DFT results

compound, space group, case, theory, remark, result, observed
PbSiGe2, "P3m1, No. 156", -, optB88-vdW, -, DOS within ~0.2 eV of E_F 0.139 states/eV per atom, -
MgAg2Cd, Fm-3m, -, DFT-r2SCAN, -, theoretical bandgap 0.00 eV, -
GaAs (gallium arsenide), -, -, PBE+D3(BJ), -, bulk elastic modulus 69 GPa, "bulk modulus 74.8 GPa (single crystal, 300 K, from single-crystal elastic constants)"
half-Heusler TaFeSb, -, -, DFT-PBEsol, without LO-TO splitting, highest-frequency Γ mode without LO–TO splitting 282 cm-1, -
tetragonal LaOCl, -, -, DFT-PBE, without LO-TO splitting, highest-frequency Γ mode without LO–TO splitting 448 cm-1, -
BaCaTi2O6 (barium calcium titanium oxide), "Fm-3m, No. 225", (110)-plane biaxial strain: +3%, PET-OMAD-S (machine-learned potential), without LO-TO splitting, highest-frequency Γ mode without LO–TO splitting 754 cm-1, -
In2BAs3, "P3m1, No. 156", -0.5% uniaxial deformation along [0001], DFT-PBEsol, -, theoretical bandgap 0.00 eV, -
21R-SiC, R3m, -, DFT-PBEsol, doubtful: it includes the strain energy of another functional's geometry, formation energy -0.27 eV/atom, "SiC (3C, F-43m): formation enthalpy -62.7 kJ/mol (298 K)"
Na3BS3, "C2/c, No. 15", +3% [001]/[010] shear strain, rSCAN, -, theoretical bandgap 2.92 eV, -
cristobalite-type AlPO4, "I-4, No. 82", keeping the AlAsO4 lattice, PBE0@PBE, -, theoretical E_g (direct) 8.146 eV, -
ordered CdS0.125Se0.875, "Pm, No. 6", +1.5% [100]/[010] shear strain, DFT (LDA), -, nearest-neighbor distance averaged over all atoms 2.581 Å; distance from cadmium to the closest atom in its first coordination shell 2.510 Å; longest Cd–neighbour distance in the first coordination sphere 2.619 Å, -
ordered W0.25Mo0.75S2, "Pmm2, No. 25", (010)-plane biaxial strain: +1%, DFT (LDA), -, effective mass of electrons 0.62 m_e, -